Simulation summary

Task: estimate the HSE06 on r2SCAN geometries result for an O atom (bonded to 2 Ga and 1 Zn; 3.57 Å from the defect) at interstitial H (charge -1; as a hydroxyl; nearest metals Zn at 2.5 Å, Ga at 2.7 Å, Zn at 2.7 Å, In at 2.8 Å and Zn at 2.8 Å) in InGaZnO4 (amorphous) (remark: such values missed their lab check; a learned potential made the glass; metals trap two of the electrons, and in HSE06 such forms are almost never as stable as charge +1; includes a lasting rearrangement of the glass).
Answer: ¹⁷O NMR quadrupolar coupling parameter C_Q 4.93 MHz